First-principles data

Compound & System & Theory & Hirshfeld charge on the Bi atom [e] & Hirshfeld charge on each sulfanyl ligand [e] \\
\hline
gaseous Bi(SH)3 & name: tris(sulfanyl)bismuth & ωB97X-D3(BJ) & 0.43 & -0.15 \\